DFT results

Q: What does ωB97M-V/C-PCM//B3LYP-D4 give for the aqueous cleavage of the Si-Si bond of SiH(OH)2-SiH3 (a cluster model of silicon) by water (helped by NH3) (3 further explicit waters, etchant at 1 mol/L, associative path) (remark: this method missed its lab check)?
A: The overall free-energy barrier ΔG‡ (25 °C, largest climb from the reactants or any earlier minimum) is 52.6 kJ/mol and the log10 k (Eyring, per bond, k in s⁻¹, 25 °C, 1 M etchant) is 3.6.